DFT results

According to r²SCAN, Cl interstitial in amorphous In-Ga-Zn-O (In:Ga:Zn = 2:1:1) (at a site where it rests at charge -1 as a chloride ion, with Cl bonded to Zn at 2.31 Å, In at 2.71 Å, In at 2.88 Å, In at 2.98 Å, Fermi level at the conduction band minimum, against ½Cl2) (remark: a learned potential made the glass; not checked against measurements; one site in one model) has a formation energy (charge -1) of -1.55 eV.